{"formula": "LaPt2PdSi2", "sg": "P-3m1", "case": "(11-20) face, film 10.5 angstroms in thickness", "xc": "HSE06", "E_vac − EF [eV]": 4.2}
{"formula": "Y3CuGa2Al3", "sg": "P-62m", "case": "(10-10) face, film 12.0 angstroms in thickness", "xc": "HSEsol", "E_vac − EF [eV]": 3.4}
{"formula": "YSc4Pd5", "sg": "P4/mmm", "case": "(101) surface, 13.0 Å film", "xc": "SOGGA", "E_vac − EF [eV]": 3.6}
{"formula": "CaIrO3", "sg": "Cmcm", "case": "(110) surface, 12.1 Å film", "xc": "BLYP", "E_vac − EF [eV]": 4.3}
{"formula": "Mo3Cr4", "sg": "I4/mmm", "case": "(110) face, film 6.3 angstroms in thickness", "xc": "HISS", "E_vac − EF [eV]": 4.7}
{"formula": "α′-Ag3In", "sg": "Pm-3m", "case": "(311) surface, 5.0 Å film", "xc": "WC", "E_vac − EF [eV]": 4.2}
{"formula": "Cr4GeC2As", "sg": "P-6m2", "case": "(11-20) face, film 7.3 angstroms in thickness", "xc": "HSE06", "remark": "doubtful", "E_vac − EF [eV]": 4.6}
{"formula": "LuZn2", "sg": "Imma", "case": "(110) surface, 9.1 Å film", "xc": "r2SCAN+SOC", "E_vac − EF [eV]": 3.5}
{"formula": "Sn5HgSe6", "sg": "C2/m", "case": "(010) face, film 18.8 angstroms in thickness", "xc": "HSE06", "remark": "doubtful: this k-mesh is coarse for a metal", "E_vac − EF [eV]": 4.5}
{"formula": "Cr2PdTe6", "case": "neutral point defect V_Te in a sheet, 36 atoms/cell", "xc": "r2SCAN", "E_vac − EF [eV]": 5.3}
{"formula": "YZn2Ge2", "sg": "Cmcm", "case": "(110) surface, 7.8 Å film", "xc": "PBEsol", "E_vac − EF [eV]": 4.1}
{"formula": "fcc elemental silver", "case": "(311) face, film 9.8 angstroms in thickness", "xc": "HSE06", "E_vac − EF [eV]": 4.0, "observed": "Ag (fcc, Fm-3m): work function 4.3 eV"}